Au1 I4 K1 (P2₁/c, no. 14)
functional: r2SCAN+rVV10 shifted to the HSE06 gap
n (λ = 589 nm, E at 6° to a): 2.06
index of refraction along b at a wavelength of 589 nm: 2.68
index of refraction at 589 nm almost perpendicular to the ab-plane: 4.06

Al1 As2 Cu2 Ga1 O10 (P2₁, no. 4)
functional: r2SCAN shifted to the HSE06 gap
n (λ = 589 nm, E at 38° to a): 1.66
principal index of refraction at λ = 589 nm with vibration direction 48° from c: 1.74
index of refraction along b at a wavelength of 589 nm: 1.77

Ba1 Rh2 Si9 (C2/c, no. 15)
functional: r2SCAN shifted to the HSE06 gap
index of refraction along b at a wavelength of 589 nm: 6.19
principal index of refraction at λ = 589 nm with vibration direction 13° from c: 5.09
n (λ = 589 nm, E at 14° to a): 5.40

K3 Na1 O8 Te2 (P3̄m1, no. 164)
functional: r2SCAN shifted to the HSE06 gap
n⊥c (λ = 589 nm): 1.68
nc(589 nm): 1.72

As1 Br6 Li2 Tl1 (R3̄, no. 148)
functional: r2SCAN+rVV10 shifted to the HSE06 gap
n⊥c (λ = 589 nm): 2.31
nc(589 nm): 2.36

Mo1 O5 V1 (Cm, no. 8)
functional: r2SCAN+U shifted to the HSE06 gap
refractive index nearly perpendicular to (100) at a wavelength of 589 nm: 2.47
index of refraction along b at a wavelength of 589 nm: 2.61
principal index of refraction at λ = 589 nm with vibration direction 3° from c: 3.09

Cl7 H1 S1 (P1̄, no. 2)
functional: r2SCAN+rVV10 shifted to the HSE06 gap
principal index of refraction at λ = 589 nm with vibration direction 53° from c: 1.87
n (λ = 589 nm, E at 38° to a): 2.08
refractive index at 589 nm for light polarized at 27° to b: 2.39

GdGeSbO6 (P312)
functional: r2SCAN shifted to the HSE06 gap
n⊥c (λ = 589 nm): 1.92
nc(589 nm): 1.88

CaYAuTe3 (Pnma)
functional: r2SCAN+rVV10 shifted to the HSE06 gap
na(589 nm): 3.85
index of refraction along b at a wavelength of 589 nm: 3.57
nc(589 nm): 3.67

Mg8 Mn3 O11 (R3̄m, no. 166)
functional: r2SCAN+U shifted to the HSE06 gap
n⊥c (λ = 589 nm): 1.82
nc(589 nm): 1.83

CdB₃O₃(OH)₅·H₂O (P1̄, no. 2)
functional: r2SCAN+rVV10 shifted to the HSE06 gap
principal index of refraction at λ = 589 nm with vibration direction 39° from c: 1.57
principal index of refraction at λ = 589 nm with vibration direction 51° from c: 1.60
refractive index at 589 nm for light polarized at 23° to b: 1.62

Cs2 Cu2 Te3 (P1̄, no. 2)
functional: r2SCAN+rVV10 shifted to the HSE06 gap
refractive index at 589 nm for light polarized at 53° to b: 2.58
principal index of refraction at λ = 589 nm with vibration direction 51° from c: 2.79
refractive index at 589 nm for light polarized at 37° to b: 4.20

Ca5 Mo2 N7 (P1̄, no. 2)
functional: r2SCAN shifted to the HSE06 gap
principal index of refraction at λ = 589 nm with vibration direction 30° from c: 2.47
n (λ = 589 nm, E at 35° to a): 2.54
refractive index at 589 nm for light polarized at 34° to b: 2.75

C₁₂H₁₂AlCl₂N (P2₁, no. 4)
functional: r2SCAN+rVV10 shifted to the HSE06 gap
index of refraction along b at a wavelength of 589 nm: 1.78
na(589 nm): 1.82
index of refraction at 589 nm for light polarized perpendicular to the ab-plane: 1.90

As1 Br1 O4 Th1 (C2/m, no. 12)
functional: r2SCAN shifted to the HSE06 gap
index of refraction along b at a wavelength of 589 nm: 1.83
nc(589 nm): 1.94
refractive index along a* (λ = 589 nm): 1.99

C₉H₁₁CdClN₆O (P1̄, no. 2)
functional: r2SCAN+rVV10 shifted to the HSE06 gap
refractive index at 589 nm for light polarized at 42° to b: 1.61
n (λ = 589 nm, E at 39° to a): 1.79
principal index of refraction at λ = 589 nm with vibration direction 43° from c: 1.86

Ag2 K3 Rb1 Sb2 (Pm, no. 6)
functional: r2SCAN+rVV10 shifted to the HSE06 gap
n (λ = 589 nm, E at 38° to a): 2.81
index of refraction along b at a wavelength of 589 nm: 3.61
principal index of refraction at λ = 589 nm with vibration direction 51° from c: 3.68

N6 Na3 Nb1 Np2 (P1̄, no. 2)
functional: r2SCAN shifted to the HSE06 gap
principal index of refraction at λ = 589 nm with vibration direction 33° from c: 2.38
refractive index at 589 nm for light polarized at 32° to b: 2.79
n (λ = 589 nm, E at 35° to a): 3.23

Cu2 S2 Te1 Zr1 (C2/m, no. 12)
functional: r2SCAN shifted to the HSE06 gap
index of refraction along b at a wavelength of 589 nm: 3.18
refractive index nearly perpendicular to (100) at a wavelength of 589 nm: 3.35
principal index of refraction at λ = 589 nm with vibration direction 4° from c: 3.64

Bi1 Cs1 I6 Li2 (R3̄, no. 148)
functional: r2SCAN shifted to the HSE06 gap+SOC
n⊥c (λ = 589 nm): 2.43
nc(589 nm): 2.27

α-HfF₄
functional: r2SCAN shifted to the HSE06 gap
n⊥c (λ = 589 nm): 1.60
nc(589 nm): 1.59

Bi2 Mn1 S4 (C2/m, no. 12)
functional: r2SCAN shifted to the HSE06 gap
index of refraction at 589 nm for light polarized perpendicular to the ab-plane: 3.44
n (λ = 589 nm, E at 4° to a): 3.60
refractive index at 589 nm for light polarized at 4° to b: 3.70

Ba4 C2 Cu1 Li1 O10 (I4̄2m, no. 121)
functional: r2SCAN shifted to the HSE06 gap
n⊥c (λ = 589 nm): 1.98
nc(589 nm): 1.84

N2 Si1 Sr1 (P2₁/c, no. 14)
functional: r2SCAN shifted to the HSE06 gap
principal index of refraction at λ = 589 nm with vibration direction 44° from c: 2.11
n (λ = 589 nm, E at 20° to a): 2.12
index of refraction along b at a wavelength of 589 nm: 2.12